Simulation summary

Compound  Space group  Method  Result
Zr2BeCaN4  Cmcm, orthorhombic  r2SCAN shifted to the HSE06 gap  refractive index along the a axis at 589 nm 3.34; b-axis refractive index at 589 nm 2.97; RI at 589 nm (along c) 2.87
ZrHf3O8  P-1, triclinic  r2SCAN  elastic constant C24 -0.6 GPa; elastic constant C25 -2.5 GPa; elastic constant C26 -7.8 GPa; elastic constant C34 -1.4 GPa; elastic constant C35 0.0 GPa; elastic constant C36 8.4 GPa